| Formula | Symmetry | System | Theory | Remark | Result | experimental value |
|---|---|---|---|---|---|---|
| InSc2N | R-3m | -1% uniaxial strain along [0001] | SevenNet-0 (machine-learned potential) | - | volume 17.3 Å³/atom | - |
| Rh2I5Br | Cm | - | rev-vdW-DF2 | - | theoretical smallest direct gap 0.965 eV | - |
| Lu2ScO2 | I4/mmm | on the lattice of Lu2BiO2 | HSEsol | - | density of states within about 0.2 eV of the Fermi level 0.837 states/eV per atom | - |
| MoPb3O6 | C2/m | -2% biaxial strain in the (001) plane | hybrid DFT (HSE06) | - | longest distance from O to its first shell of neighbours 1.948 Å; strain normal to the (001) plane 2.347 % | - |
| CoHfGe | Pnma | +2.4% biaxial strain in the (001) plane | DFT (r2SCAN) | doubtful: the average over energy may be far from the value at the Fermi level itself, and can even change the other way | density of states within about 0.4 eV of the Fermi level 0.665 states/eV per atom | - |
| Pb2SnHg2Te5 | R3m | - | hybrid DFT (HSE06) | - | theoretical band gap 0.00 eV | - |
| HfZr3Ni2Ge2Si2 | Cm | -4.5% biaxial strain in the (010) plane, other dimensions held | DFT (r2SCAN) | - | mean distance to the nearest neighbour 2.418 Å; shortest distance from Hf to its first shell of neighbours 2.654 Å; longest distance from Hf to its first shell of neighbours 2.902 Å | - |
| C4H11NO2S | Pmn2_1 | - | G0W0+BSE | - | binding energy of the lowest direct exciton 1.671 eV; energy of the lowest bright exciton 8.043 eV; refractive index at 589 nm with excitons 1.603 | - |
| SnBa3S4 | P4/mmm | - | DD-PBE0 | - | theoretical band gap 1.52 eV | - |
| SnPb2SrTe4 | P4/mmm | +2.25% shear strain between [110] and [001] | DFT-PBEsol | - | hole mass (harmonic mean over directions) 0.136 m_e; energy relative to the unstrained cell 0.635 meV/atom; shear stress 0.267 GPa | - |
| GaKGeO4 | I-4 | - | HSE06+BSE | - | binding energy of the lowest direct exciton 0.843 eV; energy of the lowest bright exciton 4.725 eV; refractive index at 589 nm with excitons 1.794 | - |
| Ag2SrBaTe2F2 | P4mm | - | PET-MAD-S 1.6 (machine-learned potential) | - | lowest optical phonon at the zone centre (negative if imaginary) 53.29 cm⁻¹ | - |
| GaCo3Fe2 | P-3m1 | +1% biaxial strain in the (0001) plane | MACE-MPA-0 (machine-learned potential) | - | volume 11.9 Å³/atom | - |
| In2GeSTe2 | P3m1 | - | PET-MAD-S 1.6 (machine-learned potential) | - | energy of formation -0.31 eV/atom | - |
| Ti6N6TeS2 | P-31m | - | DFT-PBEsol | - | lowest optical phonon at the zone centre (negative if imaginary) -101.2 cm⁻¹ | - |
| Sc2CoAl | P4/mmm | - | DFT (r2SCAN) | - | energy of formation -0.46 eV/atom | - |
| Cu2Ru | P-3m1 | - | WC | - | density of states within about 0.2 eV of the Fermi level 0.857 states/eV per atom; mean Fermi velocity 4.283 10⁵ m/s | - |
| Nb3Te2 | I4/mmm | -1.5% uniaxial strain along [110] | r2SCAN+D3(BJ) | - | mean transverse strain 0.387 % | - |
| niobium disulfide | Pa-3 | - | rMS-RPBEl | - | theoretical band gap 0.00 eV | NbS2 (2H, P63/mmc): band gap = 0 eV (a metal, no gap) |
| MoNbB2 | Amm2 | - | MACE-MPA-0 (machine-learned potential) | - | bulk modulus 328 GPa | - |
| GaZr5Ge2 | I4/mcm | - | PET-OMat-S (machine-learned potential) | - | lowest optical phonon at the zone centre (negative if imaginary) 70.99 cm⁻¹ | - |
| ZrSeS | P-4m2 | +0.5% uniaxial strain along [100] | DFT (r2SCAN) | - | volume 25.3 Å³/atom | - |
| hafnium diselenide | Pca2_1 | - | DFT (r2SCAN) | - | bulk modulus 86 GPa | - |
| GaInP2 | Pmm2 | - | DFT-PBEsol | - | theoretical band gap 0.00 eV | GaInP2 (phase not stated): band gap = 1.86 eV (lattice-matched to GaAs; varies with ordering) |